Computed values

Compound; Space group; Functional; Formation energy [eV/atom]
HfMo2O5; P-1; r2SCAN; -2.56